## subsurface interstitial F under the Co/Si-terminated CoSi(100) surface, the most weakly bound atom of an adsorbed layer of 5.1 F atoms/nm² (4 per cell), with the others left on the surface, most stable site 2.15 to 4.3 Å deep
rev-vdW-DF2 results
remark: metastable, as a structure with a displaced host atom lies lower
F vib. freq. (fixed host, min. of 3 modes): 209 cm⁻¹
second lowest of the three F normal-mode frequencies in a rigid host: 348 cm⁻¹
largest of the three fluorine vibration frequencies in the rigid-lattice approximation: 491 cm⁻¹

## interstitial F in the W(100) subsurface, areal fluorine concentration 1.2 nm⁻², lowest-energy configuration with the atom in the first 2.15 Å below the surface
rev-vdW-DF2 results
F vib. freq. (fixed host, min. of 3 modes): 118 cm⁻¹
second lowest of the three F normal-mode frequencies in a rigid host: 120 cm⁻¹
largest of the three fluorine vibration frequencies in the rigid-lattice approximation: 388 cm⁻¹